Simulation summary

titanium diffusion in bulk face-centered cubic rhodium; PBEsol (remark: the same calculation in r2SCAN missed its lab check); migration barrier of the pair of substitutional Ti and a vacancy on Rh sites: 2.11 eV